DFT (PBEsol) run on Cl6 Na2 Pb1 Sn1 (#146) finished: ΔEf = -1.41 eV atom⁻¹
r2SCAN meta-GGA run on scheelite calcium wolframate finished: ΔEf = -2.88 eV atom⁻¹ [measured: formation enthalpy = -1624.2 kJ/mol (scheelite, 298 K)]
DFT (PBEsol) run on Al1 C1 Zr2 (#166) finished: ΔEf = -0.69 eV atom⁻¹
DFT-LDA run on strontium indium oxide (SrIn2O4) (#11) (remark: doubtful: it includes the strain energy of another functional's geometry) finished: ΔEf = -2.26 eV atom⁻¹
PET-OMat-S (machine-learned potential) run on Nb3 Ta1 W2 Zn2 (#107) finished: ΔEf = 0.00 eV atom⁻¹
MS1 run on TiAu3 (Pm-3m) (remark: doubtful: it includes the strain energy of another functional's geometry) finished: ΔEf = -0.27 eV atom⁻¹
DFT (PBEsol) run on LaHf2Zn3In6 (C2/m) finished: ΔEf = -0.23 eV atom⁻¹
DFT (PBEsol) run on K1 Na2 Rb1 Se2 (#99) finished: ΔEf = -1.08 eV atom⁻¹
r2SCAN meta-GGA run on Pd2 Pt1 Zn1 (#47) finished: ΔEf = -0.34 eV atom⁻¹
r2SCAN meta-GGA run on Ir4 La1 Sr1 (#216) finished: ΔEf = -0.56 eV atom⁻¹
PET-OMAD-S (machine-learned potential) run on ScZrRhCu (F-43m) finished: ΔEf = -0.55 eV atom⁻¹
LAK run on Ag1 In2 Sc3 (#123) finished: ΔEf = -0.37 eV atom⁻¹
HSE06 hybrid DFT run on CuAuCdSiTe4 (I-4) finished: ΔEf = -0.26 eV atom⁻¹
SCAN run on Ni3 Ti4 (#191) (remark: doubtful: it includes the strain energy of another functional's geometry) finished: ΔEf = -0.37 eV atom⁻¹
r2SCAN meta-GGA run on H8 Mg1 Sr1 Zn2 (#65) finished: ΔEf = -0.07 eV atom⁻¹
PET-OMat-S (machine-learned potential) run on Al4 Ir2 Mo1 Nb1 (#115) finished: ΔEf = -0.41 eV atom⁻¹
r2SCAN meta-GGA run on Fe1 I4 Na1 (#82) finished: ΔEf = -0.86 eV atom⁻¹
HSE06 hybrid DFT run on ScZnGaGe (Pmmm) (remark: doubtful: it includes the strain energy of another functional's geometry) finished: ΔEf = -0.46 eV atom⁻¹
DFT (PBEsol) run on Al1 Mg1 N3 Si1 (#4) finished: ΔEf = -1.34 eV atom⁻¹
DFT (PBEsol) run on Al1 Bi1 In1 P1 (#26) finished: ΔEf = -0.07 eV atom⁻¹
PET-MAD-S 1.6 (machine-learned potential) run on PbHgSn2Se4 (C2/m) finished: ΔEf = -0.41 eV atom⁻¹
PET-OMAD-S (machine-learned potential) run on Y2ScSi6 (P6/mmm) finished: ΔEf = -0.56 eV atom⁻¹
r²SCAN+rVV10 run on O6 Pb1 Sn1 Ti2 (#107) (remark: doubtful: it includes the strain energy of another functional's geometry) finished: ΔEf = -2.60 eV atom⁻¹
HSE06 hybrid DFT run on Al3SbS4Se2 (Cm) finished: ΔEf = -0.86 eV atom⁻¹
MS0 run on Mg2LiCuV2O8 (Amm2) finished: ΔEf = -2.44 eV atom⁻¹
r²SCAN+rVV10 run on LuIn3GaN5 (R3m) finished: ΔEf = -0.53 eV atom⁻¹
DFT (PBEsol) run on CuAu-ordered copper aluminium disulphide finished: ΔEf = -0.83 eV atom⁻¹
WC run on β-sodium azide, starting from the R-3m structure finished: ΔEf = -0.13 eV atom⁻¹ [measured: formation enthalpy = 0.0562 eV/atom (298.15 K)]
TM run on N1 Zr3 (#182) finished: ΔEf = -1.01 eV atom⁻¹
DFT (PBEsol) run on Al1 Cd1 In1 Sc1 (#47) finished: ΔEf = -0.36 eV atom⁻¹
SevenNet-l3i5 (machine-learned potential) run on Ca1 Fe2 S4 (#87) finished: ΔEf = -0.74 eV atom⁻¹
SevenNet-0 (machine-learned potential) run on C2 Ge2 Sn1 Ti3 (#25) (remark: doubtful: it relaxed to a cell whose proportions differ from the given one's by over 8%) finished: ΔEf = 0.07 eV atom⁻¹